[PET-OMat-S (machine-learned potential)] half-Heusler TaIrGe: energy of formation = -0.6 eV/atom